Mo3Hg8O13 (space group #13) by HSE → computed Eg^dir 2.04 eV, computed SOC-corrected band gap 1.99 eV